DyZn5 [No. 191] by r2SCAN -> spectral reflectance R(λ) at 450 nm 52 %, spectral reflectance R(λ) at 550 nm 55 %, spectral reflectance R(λ) at 633 nm 54 %, spectral reflectance R(λ) at 650 nm 54 %
PtCuZnGa [F-43m] by r2SCAN -> spectral reflectance R(λ) at 450 nm 40 %, spectral reflectance R(λ) at 550 nm 40 %, spectral reflectance R(λ) at 633 nm 88 %, spectral reflectance R(λ) at 650 nm 89 %